DFT results

HSE06 at r2SCAN's lattice predicts that the Sn(Si)–N(i) center in silicon-I (charge state 0, Cs symmetry) has a mean N–Si distance over 3 neighbors of the defect N atom in a 64-site cell with one k-point of 1.741 Å.